Computed values

## polar orthorhombic (Pca21) HfO2 with Mg on 3.12% of the cation sites and compensating vacancies on 1.56% of the O sites, (001) film at +3% biaxial strain, one quasi-random Hf31MgO63 cell, single domain, axis 1 the long one and 3 along the polarization as counted from fluorite
r²SCAN+rVV10 results
clamped-ion piezoelectric coefficient e33: 0.50 C m⁻²
ionic contribution to the piezoelectric coefficient e33: -2.87 C m⁻²
unrelaxed-ion elastic constant C33: 417 GPa

## polar orthorhombic (Pca21) HfO2 with Ca on 6.25% of the cation sites and compensating vacancies on 3.12% of the O sites, (111) film at 0% biaxial strain, one quasi-random Hf30Ca2O62 cell, single domain, axis 1 the long one and 3 along the polarization as counted from fluorite
r²SCAN+rVV10 results
clamped-ion piezoelectric coefficient e33: 0.53 C m⁻²
ionic contribution to the piezoelectric coefficient e33: -1.68 C m⁻²
unrelaxed-ion elastic constant C33: 432 GPa

## wurtzite Al0.67Sc0.33N with 8.33% Ca on the cation sublattice and 8.33% O on the anion sublattice, stress-free, one quasi-random Al28Sc16Ca4N44O4 cell, single domain
r²SCAN+rVV10 results
clamped-ion piezoelectric coefficient e33: -0.46 C m⁻²
ionic contribution to the piezoelectric coefficient e33: 2.86 C m⁻²
unrelaxed-ion elastic constant C33: 342 GPa

## (Li, Nb)-codoped w-GaN with Li on 4.17% and Nb on 4.17% of cation sites, stress-free, one quasi-random Ga44Li2Nb2N48 cell, single domain
r²SCAN+rVV10 results
clamped-ion piezoelectric coefficient e33: -0.89 C m⁻²
ionic contribution to the piezoelectric coefficient e33: 1.76 C m⁻²
unrelaxed-ion elastic constant C33: 444 GPa